Simulation summary

ordered Ba0.5Sr0.5Mg3 [Amm2] was studied in r2SCAN, where its ε_1 at 633 nm equals -13 and its absorptive part ε_2 of the complex permittivity for 633 nm light equals 7.4.
Within r2SCAN, Ag5Sb [P-62m] is found to have an ε_1 at 633 nm of -6.6 and an absorptive part ε_2 of the complex permittivity for 633 nm light of 26.
SrLaAgGe [F-43m] was studied in r2SCAN, where its ε_1 at 633 nm equals 6.9 and its absorptive part ε_2 of the complex permittivity for 633 nm light equals 19.
Within r2SCAN, La2MgPd4Ge3 [P-4m2] is found to have an ε_1 at 633 nm of -0.89 and an absorptive part ε_2 of the complex permittivity for 633 nm light of 12.
Nb2VGa2 [P4/mbm] was studied in r2SCAN, where its ε_1 at 633 nm equals 4.2 and its absorptive part ε_2 of the complex permittivity for 633 nm light equals 20.
Sc3Mg2Ga4 [C2/m] was studied in r2SCAN, where its ε_1 at 633 nm equals 0.61 and its absorptive part ε_2 of the complex permittivity for 633 nm light equals 19.
Within r2SCAN, WFeRhPt [I-4m2] is found to have an ε_1 at 633 nm of 9.6 and an absorptive part ε_2 of the complex permittivity for 633 nm light of 34.
Within r2SCAN, ScNiGe3 [Cmmm] is found to have an ε_1 at 633 nm of 2.1 and an absorptive part ε_2 of the complex permittivity for 633 nm light of 27.
MgNi2RuC [P4/mmm] was studied in r2SCAN, where its ε_1 at 633 nm equals -5.2 and its absorptive part ε_2 of the complex permittivity for 633 nm light equals 22.
Within r2SCAN+rVV10, AuBiSb [P213] is found to have an ε_1 at 633 nm of -11 and an absorptive part ε_2 of the complex permittivity for 633 nm light of 32.
Within r2SCAN, Pd3Ag2Au3 [Immm] is found to have an ε_1 at 633 nm of -6.8 and an absorptive part ε_2 of the complex permittivity for 633 nm light of 15.
TiPt7 [I4/mmm] was studied in r2SCAN, where its ε_1 at 633 nm equals -14 and its absorptive part ε_2 of the complex permittivity for 633 nm light equals 31.
Within r2SCAN, YbMn2Ge2 [I4/mmm] is found to have an ε_1 at 633 nm of 17 and an absorptive part ε_2 of the complex permittivity for 633 nm light of 17.
TaMo2Si6 [C222] was studied in r2SCAN, where its ε_1 at 633 nm equals 22 and its absorptive part ε_2 of the complex permittivity for 633 nm light equals 22.
Within r2SCAN, BaLa3Ag4 [P4/mmm] is found to have an ε_1 at 633 nm of -0.82 and an absorptive part ε_2 of the complex permittivity for 633 nm light of 14.
Sr2Ag5Ga3 [P-4m2] was studied in r2SCAN, where its ε_1 at 633 nm equals -11 and its absorptive part ε_2 of the complex permittivity for 633 nm light equals 18.